Calculated properties

Crystal; Symmetry; Theory; Density [g/cm3]; Mean nearest-neighbor separation [Å]; Length of lattice vector a [Å]; Cell length c [Å]; Average I-site bond length (3 nearest neighbors) [Å]
ordered LaI1.5Br1.5; P-6; PBEsol; 5.532; 3.164; 8.283; 4.538; 3.297